Calculated properties

Within r2SCAN+rVV10, against HSE06's band edges, H in an interstitial position (H<sub>i</sub>) in YTlTe<sub>2</sub> (R-3m) is found to have a ΔE<sub>form</sub>(H_i, q = +1) at the VBM of 2.16 eV.
Within r2SCAN, against HSE06's band edges, H in an interstitial position (H<sub>i</sub>) in Ag<sub>20</sub>Ge<sub>10</sub>OS<sub>20</sub> (P-1) is found to have a ΔE<sub>form</sub>(H_i, q = +1) at the VBM of 0.41 eV.
H in an interstitial position (H<sub>i</sub>) in Os<sub>15</sub>NiAs<sub>32</sub> (C2/m) was studied in r2SCAN, against HSE06's band edges, where its ΔE<sub>form</sub>(H_i, q = +1) at the VBM equals 0.77 eV.
H in an interstitial position (H<sub>i</sub>) in MgAg<sub>2</sub>GeTe<sub>4</sub> (I-42m) was studied in r2SCAN+rVV10, against HSE06's band edges, where its ΔE<sub>form</sub>(H_i, q = +1) at the VBM equals 1.20 eV.
Interstitial H in Hg2CdSeS2 (Cmc21) was studied in r2SCAN, against HSE06's band edges, where its ΔE<sub>form</sub>(H_i, q = +1) at the VBM equals 0.14 eV.
Interstitial H in Li2TaNbO4 (Amm2) was studied in the study of a defect (r2SCAN+rVV10, against HSE06's band edges), where its ΔE<sub>form</sub>(H_i, q = +1) at the VBM equals 1.50 eV and its defect formation energy at mid-gap under the most favorable growth conditions equals 2.74 eV.
Within the study of a defect (r2SCAN, against HSE06's band edges), H in an interstitial position (H<sub>i</sub>) in CuYBaSe<sub>3</sub> (P2<sub>1</sub>/m) is found to have a ΔE<sub>form</sub>(H_i, q = +1) at the VBM of 1.01 eV and a defect formation energy at mid-gap under the most favorable growth conditions of 1.76 eV.
Within r2SCAN+rVV10, against HSE06's band edges, H in an interstitial position (H<sub>i</sub>) in indium(III) selenide (R3m) is found to have a ΔE<sub>form</sub>(H_i, q = +1) at the VBM of 0.01 eV.
Within r2SCAN, against HSE06's band edges, H in an interstitial position (H<sub>i</sub>) in GaHg<sub>2</sub>AgTe<sub>4</sub> (I-42m) is found to have a ΔE<sub>form</sub>(H_i, q = +1) at the VBM of 1.01 eV.
H in an interstitial position (H<sub>i</sub>) in TaZrN<sub>3</sub> (Pnma) was studied in r2SCAN, against HSE06's band edges, where its ΔE<sub>form</sub>(H_i, q = +1) at the VBM equals 0.32 eV.
Within r2SCAN, against HSE06's band edges, H in an interstitial position (H<sub>i</sub>) in HgCu<sub>7</sub>TeI<sub>7</sub> (R3m) is found to have a ΔE<sub>form</sub>(H_i, q = +1) at the VBM of 1.10 eV.
Within r2SCAN, against HSE06's band edges, H in an interstitial position (H<sub>i</sub>) in Hg<sub>2</sub>AgBSe<sub>4</sub> (I-4) is found to have a ΔE<sub>form</sub>(H_i, q = +1) at the VBM of 0.61 eV.